First-principles data

With PBEsol, we obtain for V6B3C [Amm2, #38] a Debye temperature derived from elastic moduli of 929.2 K.
Calculations on PtTl2Br5Cl [I4mm, #107] with DD-r2SCANH yield a calculated Eg (direct) of 2.760 eV.
Calculations on NiHf6Ge2 [P-62m, #189] with PBEsol yield a ΔEf of -0.57 eV per atom.
With PBEsol, we obtain for TaSb2N3 [P4/mmm, #123] (remark: without LO-TO splitting) a maximum zone-center phonon frequency (no LO-TO splitting) of 410 cm-1.